Computed values

RPBE on rescaled r²SCAN geometries gives the bound He–vacancy pair, with the vacancy on the O site, in RuO$_{2}$ [P4$_{2}$/mnm, No. 136] (He with 3 Ru and 1 O neighbors) (remark: not checked against measurements; run without spin, though r2SCAN would give the crystal moments) a binding energy E$_{b}$ between the vacancy and the He interstitial (zero-point vibrations omitted, positive if binding is favourable) of 1.32 eV.
RPBE on rescaled r²SCAN geometries predicts that the bound He–vacancy pair, with the vacancy on the Si site, in CoSi [P2$_{1}$3, No. 198] (He with 7 Co and 6 Si neighbors) (remark: not checked against measurements) has a binding energy E$_{b}$ between the vacancy and the He interstitial (zero-point vibrations omitted, positive if binding is favourable) of 3.71 eV and a zero-point-corrected vacancy binding energy E$_{bind}$ of interstitial He (ZPE from r2SCAN, positive when binding is favorable) of 3.72 eV.
r²SCAN gives the bound He–vacancy pair, with the vacancy on the Ti site, in Ti$_{5}$Si$_{3}$ [P6$_{3}$/mcm, No. 193] (lowest-energy Ti site, He coordinated by 8 Ti and 6 Si) (remark: not checked against measurements) a binding energy E$_{b}$ between the vacancy and the He interstitial (zero-point vibrations omitted, positive if binding is favourable) of 0.86 eV and a ZPE-corrected binding energy of interstitial helium to the vacancy (positive for attraction) of 0.85 eV.
r²SCAN+rVV10 on rescaled r²SCAN geometries gives the bound He–vacancy pair, with the vacancy on the Si site, in VSi$_{2}$ [P6$_{2}$22, No. 180] (He with 7 Si and 5 V neighbors) (remark: not checked against measurements) a binding energy E$_{b}$ between the vacancy and the He interstitial (zero-point vibrations omitted, positive if binding is favourable) of 3.24 eV and a zero-point-corrected vacancy binding energy E$_{bind}$ of interstitial He (ZPE from r2SCAN, positive when binding is favorable) of 3.28 eV.